First-principles data

transition-state theory on r2SCAN+rVV10 predicts that the reaction HfCl4 → HfCl3* + Cl* at a full inhibitor layer of 1,3-dimethylimidazol-2-ylidene (bound by IMe + H* → C5H9N2*; 0.8 per nm²) on OH-terminated amorphous HfO₂ (6.7 OH nm⁻²) (10 Pa gas pressure, 1.19 nm² cell) (remark: not checked against measurements; from a constrained structure, not a true saddle; in the adsorbed product the ligand only bridges to the surface; no saddle was found; one patch of a glass that a learned potential made; the product can fall back, so it assumes a further step that takes 1 s; with estimated vibrations) has a log10 of the net rate per site in s⁻¹ at 150 °C, ignoring competing reactions of -3.5, a log10 of the net rate per site in s⁻¹ at 250 °C, ignoring competing reactions of -2.7 and a log10 of the net rate per site in s⁻¹ at 350 °C, ignoring competing reactions of -2.1.